Crystal & Space group & Case & Theory & Remark & Result \\
\hline
ordered Hf$_{0.75}$Zr$_{0.25}$C & Pm$\bar{3}$m & - & LDA & - & density of states within about 0.4 eV of the Fermi level 0.148 states/eV per atom \\
Y$_3$MgTl$_2$ & P$\bar{3}$m1 & - & WC & - & density of states within about 0.4 eV of the Fermi level 0.656 states/eV per atom; energy of mixing from YTl and YMg in the Pm-3m structure -59.26 meV/atom \\
NbMo & P4/mmm & (3+3) SL & GGA-PBEsol & - & density of states within about 0.4 eV of the Fermi level 0.649 states/eV per atom; shear modulus (Hill average) 84.42 GPa; Young's modulus (Hill average) 225.5 GPa; Drude plasma energy (mean over directions) 7.402 eV; Drude plasma energy (in the basal plane) 7.706 eV; Drude plasma energy (along c) 6.753 eV \\
Mg$_4$TlAg$_3$ & Im$\bar{3}$m & - & GGA-PBEsol & - & density of states within about 0.4 eV of the Fermi level 0.274 states/eV per atom; shear modulus (Hill average) 22.49 GPa; Young's modulus (Hill average) 60.41 GPa; highest zone-centre vibration of the computed cell 265.0 cm⁻¹; energy of mixing from MgTl and MgAg in the Pm-3m structure 32.16 meV/atom; Poisson's ratio (Hill average) 0.343 \\
LaAg & R$\bar{3}$m & - & r²SCAN & - & density of states within about 0.4 eV of the Fermi level 0.966 states/eV per atom \\
CsCl-type SiRu & Pm$\bar{3}$m & - & GGA-PBEsol & - & density of states within about 0.4 eV of the Fermi level 0.150 states/eV per atom; shear modulus (Hill average) 119.5 GPa; Young's modulus (Hill average) 313.4 GPa; elastic constant C11 543.5 GPa; elastic constant C12 144.3 GPa; elastic constant C44 83.62 GPa \\
CsCl-type rhodium aluminide & - & - & GGA-PBE & doubtful & density of states within about 0.4 eV of the Fermi level 0.303 states/eV per atom \\
La3ZnAg2 & P-3m1 & - & GGA-PBEsol & - & density of states within about 0.4 eV of the Fermi level 1.030 states/eV per atom; energy of mixing from LaZn and LaAg in the Pm-3m structure 8.408 meV/atom \\